Computed values

The (1 1 0) face of tetragonal intermetallic Fe5PtNi4 [P4/mmm, no. 123] (5.4-Å-thick slab) was studied in PET-OMat-S (machine-learned potential), where its surface energy γ equals 2.34 J m⁻².

The (0001) face of hexagonal intermetallic Pt2Sn3 [P63/mmc, no. 194] (19.5-Å-thick slab) was studied in DFT (PBE) (remark: doubtful: it includes the strain energy of another functional's geometry), where its surface energy γ equals 0.66 J m⁻².

Within PET-MAD-S 1.6+D3(BJ) (machine-learned potential), the (1 0 0) face of monoclinic scandium gallium nitride Sc5GaN6 [C2/m, no. 12] (20.3-Å-thick slab) is found to have a surface energy γ of 1.68 J m⁻².

Within SevenNet-l3i5+D3(BJ) (machine-learned potential), the (1 0 0) face of tetragonal sodium zinc phosphide NaZnP [P4/nmm, no. 129] (12.0-Å-thick slab) is found to have a surface energy γ of 0.73 J m⁻².

The (11-20) face of rhombohedral lithium bismuthate [R-3c, no. 167] (8.1-Å-thick slab) was studied in MACE-MPA-0 (machine-learned potential), where its surface energy γ equals 0.85 J m⁻².

Within AM05, the (1 1 0) face of tetragonal hafnium titanium nitride HfTi2N3 [I4/mmm, no. 139] (6.5-Å-thick slab) (remark: doubtful: it includes the strain energy of another functional's geometry) is found to have a surface energy γ of 1.50 J m⁻².

Within PET-OMAD-S+D3(BJ) (machine-learned potential), the (010) surface of Al4P2AsSb [Cm] (6.1 Å film) is found to have a surface energy γ of 1.07 J m⁻².

The (0 0 1) face of cristobalite silica [P41212, no. 92] (10.3-Å-thick slab) was studied in DFT (r2SCAN) (remark: doubtful: it includes the strain energy of another functional's geometry), where its surface energy γ equals 2.25 J m⁻². When SiO2 (phase not stated) is measured, the mean surface energy is 0.2577 J/m² (powder, filler surface in air, sum of dispersion and polar components, gravimetric wetting measurement).